Computed values

[MACE-MPA-0 (machine-learned potential)] Mg2ZnO3 in C2/m, (001) in-plane biaxial strain of -0.75%: mean atomic volume = 9.7 Å³ per atom